| Compound | Symmetry | System | Functional | Remark | Result |
|---|---|---|---|---|---|
| Hf₂Mn₃Ga intermetallic | R-3m, rhombohedral | neutral Ga_Hf, periodic cell with 24 atoms | DFT-LDA | - | density of electronic states g(E) within roughly 0.4 eV on either side of the Fermi level 1.111 states/eV per atom |
| ordered Hf₀.₂₅Zr₀.₅Ti₀.₂₅Te₂ | P2/m, monoclinic | two-dimensional (2D) nanosheet, 2-layer | rev-vdW-DF2 | doubtful | density of electronic states g(E) within roughly 0.2 eV on either side of the Fermi level 0.266 states/eV per atom |
| ScPt₅P (scandium platinum phosphide) | P4/mmm, tetragonal | neutral Vac_Sc, periodic cell with 28 atoms | r2SCAN meta-GGA | - | density of electronic states g(E) within roughly 0.4 eV on either side of the Fermi level 0.354 states/eV per atom |
| SrGa₂O₄ (strontium gallium oxide) | Fd-3m, cubic | - | r2SCAN meta-GGA | - | ν_VRH 0.419 |
| HfCuSiAs | P4/nmm | - | PET-OMat-S (machine-learned potential) | - | formation energy from the elements -0.5 eV/atom |
| Hf₃Cu₄Si₂ (hafnium copper silicide) | P-62m, hexagonal | (10-10) surface, 21.6 Å slab | r2SCAN+SOC | - | density of electronic states g(E) within roughly 0.2 eV on either side of the Fermi level 0.407 states/eV per atom |
| BMg₃N₃ | P4/mmm, tetragonal | (110) surface, 4.4 Å slab | DFT-LDA | doubtful: it includes the strain energy of another functional's geometry | specific surface energy 1.0 J/m2 |
| Ni8CuAg5 | Amm2 | - | MACE-MPA-0 (machine-learned potential) | - | atomic volume 14 A^3/atom |
| Mg₃ZnAl₃ intermetallic | P6₃/m, hexagonal | (0001) surface, 11.7 Å slab | vdW-DF2 | - | density of electronic states g(E) within roughly 0.2 eV on either side of the Fermi level 0.372 states/eV per atom |
| Ti₅CuNi₂ intermetallic | I4/mmm, tetragonal | - | DFT-LDA | doubtful: the cell and its end members may not have kept one structure | energy of mixing ΔE_mix (reference states: Ti₅Ni₃ and Ti₅Cu₃, both in space group Im-3m) 7.704 meV per atom |
| La₂AgZn₃Ga₄ intermetallic | P-4m2, tetragonal | neutral Vac_Zn (4-fold site), periodic cell with 30 atoms | r2SCAN+SOC | - | density of electronic states g(E) within roughly 0.4 eV on either side of the Fermi level 0.430 states/eV per atom |
| Ag₅Cu₃ intermetallic | P4/mmm, tetragonal | Li_Ag (site 2 of 3), sublattice concentration 1/20 | r2SCAN meta-GGA | - | energy of substitution -0.4 eV |